Computed values

crystal; space group; system; theory; remark; result; lab value
Al4 Ga2 N3 P3; P3m1; -; r²SCAN; without LO-TO splitting; highest phonon wavenumber at q = 0 (without LO–TO splitting) 748 cm^-1; -
w-BN; P63mc; -4.5% uniaxial strain along [11-20]; r²SCAN; -; "lattice parameter along the a axis 2.530 Å; c 4.220 Å; calculated density 3.619 g/cm³; mean NN distance 1.524 Å; minimum first-shell distance around N 1.524 Å; longest N–neighbour distance in the first coordination sphere 1.578 Å"; "unstrained BN (wurtzite (B4), P63mc): a = 2.55, c = 4.215 Å (X-ray powder diffraction); unstrained BN (wurtzite, P63mc): density 3.49 g/cm³ (calculated from X-ray data)"